According to PBEsol, N₅Sc₃Y₂ (C2/m) has a calculated band gap E_g of 0.00 eV.

At the LDA level, O₁₀Ta₃V (Pm) shows a calculated band gap E_g of 1.08 eV.